Zn2SnO4 (P4122) with 12.5% of the Zn sites occupied by Ge (3.1×10²¹ cm⁻³), neutral dopant in a periodic supercell, site coordinated by 4 O, undoped r2SCAN lattice parameters, site symmetry 2, without SOC / TASK on r2SCAN geometries (remark: not checked against measurements; another form is close in energy, and other methods may prefer it) / theoretical average energy of the dopant-induced band in the gap above Ev 2.15 eV / theoretical bottom of the impurity band in the band gap, measured from the valence band maximum 1.20 eV / theoretical energy above the VBM of the top of the impurity band in the bandgap 2.64 eV / in-gap impurity band filling 100 % / Ge character of the in-gap impurity band 32 % / degree of localisation of the in-gap impurity band on the atoms neighbouring Ge 50 %
3.0×10²¹ cm⁻³ O-doped SiC (polytype 4H, P63mc, C-site dopant fraction 6.25%), dopants neutral and periodically repeated, site with 4 Si nearest neighbours (hexagonal), cell held at the undoped r2SCAN lattice, Wyckoff site symmetry m, SOC off / TASK on r2SCAN geometries (remark: not checked against measurements; the structure may be peculiar to so small a cell; another form is close in energy, and other methods may prefer it) / theoretical average energy of the dopant-induced band in the gap above Ev 1.42 eV / theoretical bottom of the impurity band in the band gap, measured from the valence band maximum 0.35 eV / theoretical energy above the VBM of the top of the impurity band in the bandgap 1.94 eV / in-gap impurity band filling 100 % / O character of the in-gap impurity band 5 % / degree of localisation of the in-gap impurity band on the atoms neighbouring O 43 %
heavily doped Si (Fd-3m) with Se substituting for 1.56% of the host atoms (7.7×10²⁰ cm⁻³), periodic charge-neutral doping, pristine r2SCAN lattice constants, SOC not included / HSE06 on r2SCAN geometries (remark: not checked against measurements; its carriers are neither clearly free nor bound) / theoretical average energy of the dopant-induced band in the gap above Ev 1.02 eV / theoretical bottom of the impurity band in the band gap, measured from the valence band maximum 0.59 eV / theoretical energy above the VBM of the top of the impurity band in the bandgap 1.16 eV / in-gap impurity band filling 100 % / Se character of the in-gap impurity band 14 % / degree of localisation of the in-gap impurity band on the atoms neighbouring Se 36 %
GaP (F-43m) with O on 6.25% of the P sites (1.5×10²¹ cm⁻³), periodic array of neutral dopants, at the undoped r2SCAN lattice, no spin-orbit coupling / LAK on r2SCAN geometries (remark: not checked against measurements) / theoretical average energy of the dopant-induced band in the gap above Ev 1.66 eV / theoretical bottom of the impurity band in the band gap, measured from the valence band maximum 1.12 eV / theoretical energy above the VBM of the top of the impurity band in the bandgap 1.83 eV / in-gap impurity band filling 50 % / O character of the in-gap impurity band 8 % / degree of localisation of the in-gap impurity band on the atoms neighbouring O 40 %
4H-SiC (P63mc) with Pb on 1.56% of the C sites (7.6×10²⁰ cm⁻³), periodic array of neutral dopants, site beside 4 Si (hexagonal), at the undoped r2SCAN lattice, site symmetry 3m, no spin-orbit coupling / LAK on r2SCAN geometries (remark: not checked against measurements; another form is close in energy, and other methods may prefer it) / theoretical average energy of the dopant-induced band in the gap above Ev 1.04 eV / theoretical bottom of the impurity band in the band gap, measured from the valence band maximum 0.84 eV / theoretical energy above the VBM of the top of the impurity band in the bandgap 1.35 eV / in-gap impurity band filling 100 % / Pb character of the in-gap impurity band 32 % / degree of localisation of the in-gap impurity band on the atoms neighbouring Pb 22 %
osmium-doped 2H-WSe2 (P63/mmc) at a doping level of 6.7×10²⁰ atoms/cm³ (4.17% W-site substitution), 3D bulk layered phase, charge-neutral ordered dopants, undoped r2SCAN+rVV10 cell, mm2 dopant site, no spin-orbit / r2SCAN on r2SCAN+rVV10 geometries (remark: not checked against measurements) / theoretical average energy of the dopant-induced band in the gap above Ev 0.53 eV / theoretical bottom of the impurity band in the band gap, measured from the valence band maximum 0.40 eV / theoretical energy above the VBM of the top of the impurity band in the bandgap 0.61 eV / in-gap impurity band filling 100 % / Os character of the in-gap impurity band 22 % / degree of localisation of the in-gap impurity band on the atoms neighbouring Os 11 %